Calculated properties

compound; symmetry; system; method; remark; effective (Arrhenius) formation energy at 300 °C (stoichiometric crystal) [eV]; effective (Arrhenius) formation energy at 300 °C (0.2 at.% excess Mo) [eV]; effective (Arrhenius) formation energy at 300 °C (0.2 at.% excess Si) [eV]
MoSi2; I4/mmm; Mo on Si's site; r²SCAN + dilute-defect thermodynamics; "not checked against measurements; may not be converged with the cell's size"; 5.30; 0.00; 8.89